DFT (r2SCAN) run on CdIn2PbO6 (R-3, no. 148) finished: lowest optical phonon at the zone centre (negative if imaginary) = 84.91 cm⁻¹, mean lattice thermal conductivity at 300 K = 6.177 W/(m K), lattice thermal conductivity across the c axis at 300 K = 6.638 W/(m K), lattice thermal conductivity along the c axis at 300 K = 5.256 W/(m K), mean lattice thermal conductivity at 300 K with a single isotope of each element = 6.196 W/(m K)
DFT (r2SCAN) run on Zn3Mg2STe4 (R3m), on the lattice of Cd3Mg2STe4 finished: lowest optical phonon at the zone centre (negative if imaginary) = -36.55 cm⁻¹
hybrid DFT (HSE06) run on RhPt5 (C2/m, no. 12), under uniaxial strain of +3.6% in the [100] direction, other dimensions fixed finished: lowest optical phonon at the zone centre (negative if imaginary) = 67.13 cm⁻¹
MACE-MPA-0 (machine-learned potential) run on ordered RbCuTe0.5Se0.5 (Amm2, no. 38) finished: lowest optical phonon at the zone centre (negative if imaginary) = 19.08 cm⁻¹
HISS run on Sr2AuO4 (I4/mmm, no. 139) finished: lowest optical phonon at the zone centre (negative if imaginary) = 81.42 cm⁻¹
hybrid DFT (HSE06) run on Mg2NiAg3 (R-3m, no. 166), cell parameters taken from Mg2NiCu3 finished: lowest optical phonon at the zone centre (negative if imaginary) = -97.62 cm⁻¹
DFT (r2SCAN) run on ordered Cd0.4Hg0.4Zn0.2Te (Imm2, no. 44) finished: lowest optical phonon at the zone centre (negative if imaginary) = 17.41 cm⁻¹, mean lattice thermal conductivity at 300 K = 1.097 W/(m K), mean lattice thermal conductivity at 300 K with a single isotope of each element = 1.104 W/(m K)
DFT (r2SCAN) run on ZnCd2Te3 (P3m1) finished: lowest optical phonon at the zone centre (negative if imaginary) = 20.11 cm⁻¹
hybrid DFT (HSE06) run on Nb6CN5 (P-3m1, no. 164) finished: lowest optical phonon at the zone centre (negative if imaginary) = 90.36 cm⁻¹
PBEsol+D3 run on fluorine (R-3m, no. 166), under 4.5 GPa pressure finished: lowest optical phonon at the zone centre (negative if imaginary) = 54.35 cm⁻¹
DFT (PBEsol) run on Heusler MnRh2Sn (Fm-3m, no. 225) finished: lowest optical phonon at the zone centre (negative if imaginary) = 160.9 cm⁻¹
DFT (r2SCAN) run on CV2 (P-3m1), +5.4% shear strain between [0001] and [1-100] finished: lowest optical phonon at the zone centre (negative if imaginary) = 202.4 cm⁻¹
DFT (r2SCAN) run on LiTlGeF6 (P312) finished: lowest optical phonon at the zone centre (negative if imaginary) = 49.90 cm⁻¹, mean electronic relative permittivity = 2.236, long-wavelength refractive index (mean over directions) = 1.496, birefringence (extraordinary less ordinary index) = 0.034
DFT (PBEsol) run on LiY2O3H (Immm) finished: lowest optical phonon at the zone centre (negative if imaginary) = 118.7 cm⁻¹
DFT (PBEsol) run on Hf4CoAg (P4/mmm, no. 123) finished: lowest optical phonon at the zone centre (negative if imaginary) = 51.72 cm⁻¹
DFT (r2SCAN) run on YScV2O8 (I-4, no. 82), (001) in-plane biaxial strain of +1.5% finished: lowest optical phonon at the zone centre (negative if imaginary) = 157.7 cm⁻¹, mean electronic relative permittivity = 5.057, long-wavelength refractive index (mean over directions) = 2.249, birefringence (extraordinary less ordinary index) = -0.125